{"formula": "MgBa2As2", "sg": "#36", "xc": "r2SCAN+rVV10 and r2SCAN", "centre wavenumber of the strongest Raman band [cm⁻¹]": 81, "percent area of the most intense Raman band": 31, "absolute Raman efficiency of the dominant peak [×10⁻⁹ per cm per sr]": 1200, "total Raman scattering efficiency [×10⁻⁹ per cm per sr]": 3800, "average electronic contribution to the dielectric constant": 8.02}
{"formula": "Bi2Ge3Te6", "sg": "#160", "xc": "r2SCAN + spin-orbit coupling", "remark": "The undoped crystal's own electrons and holes change the coefficient by 10 μV/K or more up to 10²⁰ per cm³ at 300 K, up to 10²⁰ at 600 K and up to 10²⁰ at 900 K, and the second set's often at heavier doping and lower temperature too. Those values, of which some even have their sign reversed, hang on the overlap, and on giving electrons and holes the same relaxation time. r2SCAN can close a real gap. HSE06 gives these bands no gap", "intrinsic electrical conductivity in the a direction divided by the relaxation time at 300 K [×10¹⁸ per Ω m s]": 13, "intrinsic electrical conductivity in the a direction divided by the relaxation time at 600 K [×10¹⁸ per Ω m s]": 21, "intrinsic electrical conductivity in the a direction divided by the relaxation time at 900 K [×10¹⁸ per Ω m s]": 27}